Calculated properties

When RhSn2 (I4/mcm) is calculated with HSE06, the electronic DOS in a window of about ±0.2 eV centered on the Fermi energy is 0.323 states/eV per atom.
When MgLu3Y2 (P4/mmm) is calculated with rev-vdW-DF2, the electronic DOS in a window of about ±0.2 eV centered on the Fermi energy is 1.325 states/eV per atom.
We ran N12 on Ag2Pt5 (I4/mmm) and found that its electronic DOS in a window of about ±0.2 eV centered on the Fermi energy is 1.240 states/eV per atom.
When TiNbCN (R-3m) is calculated with HISS+SOC, the electronic DOS in a window of about ±0.2 eV centered on the Fermi energy is 0.246 states/eV per atom.
When TaMnIrNi (Pmmm) is calculated with LDA, the electronic DOS in a window of about ±0.2 eV centered on the Fermi energy is 0.949 states/eV per atom, the average Fermi velocity is 2.943 10⁵ m/s, the degree of spin polarisation around EF is 0.76 % and the largest local magnetic moment (spin contribution) is 2.065 Bohr magnetons.
When MgLa3Y2 (P4/mmm) (+1.5% uniaxial strain along [110]) is calculated with LDA, the electronic DOS in a window of about ±0.2 eV centered on the Fermi energy is 1.345 states/eV per atom, the E_strained − E_unstrained is 0.737 meV per atom and the axial stress under uniaxial loading (tensile positive) is 0.423 GPa.
When CaLaLuZn (I4/mmm) is calculated with HSE06, the electronic DOS in a window of about ±0.2 eV centered on the Fermi energy is 0.587 states/eV per atom.
We ran PBEsol on W2Nb5 (R-3m) and found that its electronic DOS in a window of about ±0.2 eV centered on the Fermi energy is 1.005 states/eV per atom.